| Crystal | Case | Functional | Br 4p character of the excess-electron orbital in the fragmented anion [%] | C 2p character of the excess-electron orbital in the fragmented anion [%] | Root-mean-square (RMS) radius of the attached electron's orbital in the fragmented anion [Å] |
|---|---|---|---|---|---|
| gaseous CHF2Br | name: bromodifluoromethane | ωB97M-V//ωB97X-D3(BJ) | 90 | 6 | 1.7 |